formula & symmetry & functional & remark & incompressibility [GPa] \\
\hline
triclinic Nb5V3Au4 & P1, No. 1 & SevenNet-l3i5 (machine-learned potential) & doubtful: it relaxed to a cell whose proportions differ from the given one's by over 8% & 167 \\
trigonal ZrSn2S2Se4 & P3m1, No. 156 & HSE06+D3(BJ) & - & 42 \\
orthorhombic MnFePt2Ni4 & C222, No. 21 & PET-OMat-S (machine-learned potential) & - & 44 \\
hexagonal ordered Hf0.5Zr0.5As0.5P0.5 & P63mc, No. 186 & DFT-PBEsol & - & 143 \\
Sr8PtAu & C2/m & PET-OMat-S (machine-learned potential) & - & 14 \\
tetragonal Ta2Mo & P4/nmm, No. 129 & DFT-PBEsol & - & 229 \\
tetragonal Mg2YSnN & P4/mmm, No. 123 & DFT-r2SCAN & - & 89 \\
orthorhombic Sc4In2AsTe & Cmmm, No. 65 & DFT-PBEsol & - & 67 \\
Sb4Se4TeS & P2/m & rVV10 & - & 38 \\
trigonal ordered TaMo0.5W0.5C & P3m1, No. 156 & MACE-MPA-0 (machine-learned potential) & - & 268 \\
tetragonal BaAg3Si & I4mm, No. 107 & DFT-PBEsol & - & 68 \\
trigonal SrGe2Te3 & P-3m1, No. 164 & rev-vdW-DF2 & - & 45 \\
InAl3N2As2 & P3m1 & DFT-PBEsol & - & 98 \\
tetragonal Sr2MnO2F2 & I4/mmm, No. 139 & MACE-MPA-0 (machine-learned potential) & not the ground state; doubtful: it relaxed to a cell whose proportions differ from the given one's by over 8% & 70 \\
In2Ga5AlP8 & P3m1 & GFN1-xTB (tight binding) & - & 71 \\
tetragonal Rh2CdAu3Zn6 & I4mm, No. 107 & DFT-PBEsol & - & 138 \\
tetragonal ordered Ba0.5Sr0.5Ga & P4/mmm, No. 123 & DFT-PBEsol & - & 31 \\
CdSnBiSb & I212121 & DFT-r2SCAN & - & 39 \\
trigonal ordered In0.25Ga0.5Al0.25Sb & P3m1, No. 156 & DFT (LDA) & - & 52 \\
monoclinic K2NaN9 & C2/m, No. 12 & PET-OMat-S (machine-learned potential) & - & 19 \\
tetragonal MgTaRu2 & P4/mmm, No. 123 & DFT-PBEsol & - & 183 \\
triclinic AsTeS2 & P1, No. 1 & r²SCAN+D3(BJ) & - & 8 \\
CsCl-type TiRu & - & PET-OMAD-S (machine-learned potential) & - & 206 \\
orthorhombic ordered MgGe0.5Si0.5 & Amm2, No. 38 & DFT-PBEsol & - & 61 \\
monoclinic SnZn4Te2Se3 & Cm, No. 8 & DFT-PBEsol & - & 44 \\
cubic ScCo3B & Pm-3m, No. 221 & MACE-MPA-0 (machine-learned potential) & - & 173 \\
Rb2NaInI4 & P2/m & PET-MAD-S 1.6 (machine-learned potential) & - & 13 \\
monoclinic ordered ScTe1.75Se0.25 & Cm, No. 8 & PET-OMat-S (machine-learned potential) & - & 49 \\
SrNi2Si & Pmmn & PET-OMat-S (machine-learned potential) & - & 67 \\
Mg4TeSe3 & P63mc & DFT-PBEsol & - & 45 \\
orthorhombic ordered Hf1.5Ti0.5Zr2N & Fmmm, No. 69 & DFT-PBEsol & - & 151 \\
tetragonal TiRu2Sb & P4/mmm, No. 123 & DFT-PBEsol & - & 220 \\